Within MS0, Ba3Hf3As5P (space group Cm) (remark: doubtful: it includes the strain energy of another functional's geometry) is found to have a mixing energy relative to BaHfAs₂ and BaHfP₂ in the R3̄m structure of 1.256 meV atom⁻¹.